Computed values

K5 Sb4 (C2/m) / r2SCAN+rVV10, for the best-conducting or the mean polarisation / photon energy at which the imaginary part of the interband dielectric function reaches 1 (highest-conductivity polarization or polarization average) 0.43 eV / lowest plasmon excitation energy (polarization-averaged or polarized along the best-conducting direction) 0.96 eV
Cs2LiLuBr6 (Fm-3m) / r2SCAN+rVV10 / mean atomic volume 32 Å³ per atom
Br4 K3 Rb1 (Pm-3m) / r2SCAN+rVV10 / density 2.98 g/cc / energy relative to the most stable decomposition products 8 meV/atom / crystal binding energy relative to isolated atoms 3.16 eV atom⁻¹
Ca1 Ge2 Li2 (R-3m) / linear response in PBEsol / electron-phonon coupling strength 0.22
Li1 Mg1 Os2 Si2 (P4mm) / DFT-r2SCAN / mean atomic volume 16 Å³ per atom
B2 S2 Se2 Sr1 (Cc) / at 0 K, r2SCAN / max. clamped EO coefficient r_ij 5.37 pm/V / n³r^S in the optimum orientation 59.3 pm/V / maximum clamped EO figure of merit n³r/ε_r (ε_r in the field direction) 5.73 pm/V
Ir1 N6 Na3 O12 (R-3m) / DFT-r2SCAN / net spin moment 0.0 μB per atom
As3 Pd2 Rb1 Zr2 (P-4m2) / r2SCAN+rVV10 / E_form -0.8 eV atom⁻¹
Cl7 Li3 Sr2 (C2/m) / DFT-PBEsol / calculated min. direct gap 5.25 eV
Mo1 Se1 Ta1 (P4/nmm) / optB86b-vdW / E_form -0.3 eV atom⁻¹
Na1 Pt3 Sb3 Zr2 (Imm2) / r2SCAN+rVV10 / E_form -1.0 eV atom⁻¹
Br3 Ge1 Rb1 (R3m) / r2SCAN+rVV10 / static dielectric constant κ 23
perovskite CaPdH₃ / DFT-r2SCAN / E_form -0.6 eV atom⁻¹
LiAlS2 (Pmc21) / DFT-r2SCAN / E_form -1.5 eV atom⁻¹
O6 Sb1 Sn1 Y1 (P312) / a calculation of effective masses (r2SCAN on HSE06's structure, without spin-orbit coupling) / ⟨m_h*⟩ 5.77 mₑ / electron DOS mass 0.40 mₑ / lightest principal electron mass 0.38 mₑ / m*_e along the heaviest axis 0.47 mₑ / energy of the next band above the CBM at the same k-point, relative to the CBM 3.19 eV / density of states effective mass of holes m_dh 14.27 mₑ
Sb1 Sc1 Se3 Sr3 (P4/mmm) / r2SCAN+rVV10 with independent particles and HSE06's gap, where absorption reaches 1 per μm / photon energy at which the absorption coefficient reaches 1 μm⁻¹ 0.51 eV
NiBeSi (F-43m) / DFT-r2SCAN / minimum over directions of the r2SCAN phonon-limited resistivity ρ at 300 K 16.22 μΩ cm / resistivity anisotropy ρ_max/ρ_min (r2SCAN) 1 / phonon-limited resistivity at 77 K from the Ziman formula (r2SCAN) 2.68 μΩ cm / temperature coefficient of the phonon-limited resistivity at 300 K 0.37 % per K / τ_Drude (300 K, r2SCAN) 3.9 fs / intraband plasma energy at the r2SCAN level 8.75 eV
Al8 Cu3 Pb2 Tl2 (I4/mmm) / DFT-r2SCAN / E_form -0.1 eV atom⁻¹
Mo1 S6 Ta2 (P3m1) / r2SCAN, from the optical spectrum / free-carrier plasma frequency ω_p 3.78 eV
K1 P1 (P2₁2₁2₁), temperature: 300 / Boltzmann equation in PET-MAD, on a structure that the potential relaxed and DFT didn't / isotropic average of the lattice thermal conductivity κ_l at 300 K from MLP-based BTE calculations 0.99 W/m-K / BTE-calculated κ_latt in the direction of easiest heat flow at 300 K (ML interatomic potential) 1.42 W/m-K / MLIP-BTE phonon thermal conductivity at 300 K, minimised over all directions 0.74 W/m-K / max-to-min anisotropy ratio of the phonon thermal conductivity at 300 K from BTE calculations with a machine-learned force field 1.91 / mean phonon thermal conductivity κ_ph at 300 K for isotopically pure material (Boltzmann transport, machine-learned force field) 0.99 W/m-K / MLIP-BTE average phonon linewidth normalized by frequency at 300 K 3.5 %
Hg1 In2 Pd1 Ra1 (I4mm) / DFT-PBEsol / electron-phonon-coupling-weighted log-average phonon energy 6.3 meV / λ_L (clean limit) 51 nm / intrinsic coherence length ξ_0 364 nm / Fermi-surface variation of the superconducting energy gap Δ 22 % / λ × mean-squared phonon energy 44 meV²
Ca1 Cd1 Sn1 (P-62m), compare: structure / RPBE / RPBE band gap 0.00 eV
gamma TiAl / DFT-PBEsol / resistivity anisotropy ρ_max/ρ_min 1.80 / ρ_ph(300 K) along the most conductive axis 16.43 μΩ cm / square-wire resistivity ρ (w = 8 nm, T = 300 K) 24.3 μΩ cm / electron–phonon resistivity ρ_e-ph at 300 K times mass density 74.7 μΩ cm g/cm³
Br2 I2 Se1 Sn3 (P-3m1) / r2SCAN+rVV10 (remark: without LO-TO splitting) / ω_max(Γ) 163 cm⁻¹